Computed values

| Crystal | Space group | Functional | Remark | Result |
|---|---|---|---|---|
| InBiSe2 | Cm | HSE06 | doubtful: it includes the strain energy of another functional's geometry | E$_{form}$ -0.37 eV atom⁻¹ |
| P1 Se1 V1 | Immm, No. 71 | PBEsol | - | average volume per atom 14.9 Å³ per atom |